SnTi2O6 [P-31m, trigonal] | r²SCAN+U+rVV10 | net moment: 0.00 μB per atom
BBO (BaB2O4) [R3c, rhombohedral] | DFT-r2SCAN | net moment: 0.00 μB per atom
thulium orthoferrite (TmFeO3) [Pnma, orthorhombic] | r²SCAN+U (remark: 4f moments left out) | net moment: 0.00 μB per atom
Cu2ThP2 [P-3m1, trigonal] | DFT-r2SCAN | net moment: 0.00 μB per atom